DFT results

According to harmonic transition-state theory on optB88-vdW//rev-vdW-DF2, the dissociation step *CCHCHCC → *CHCHC + *C2 on the (321) facet of Mo (remark: the same calculation in rev-vdW-DF2 missed its lab check on barriers) has a log10 of the rate constant of the forward reaction in s⁻¹ at 200 °C of 2.6, a log10 of the rate constant of the forward reaction in s⁻¹ at 300 °C of 4.5, a log10 of the rate constant of the forward reaction in s⁻¹ at 400 °C of 5.8 and a lg(k_rev/s⁻¹) at 300 °C, site-normalised, unit coverages of 1.4.

According to harmonic transition-state theory on RPBE//rev-vdW-DF2, the reaction RuCp(CO)* → Ru(Cp)* + CO* on Ru(0001) has a log10 of the rate constant of the forward reaction in s⁻¹ at 200 °C of 11.6, a log10 of the rate constant of the forward reaction in s⁻¹ at 300 °C of 11.9, a log10 of the rate constant of the forward reaction in s⁻¹ at 400 °C of 12.1 and a lg(k_rev/s⁻¹) at 300 °C, site-normalised, unit coverages of 8.1.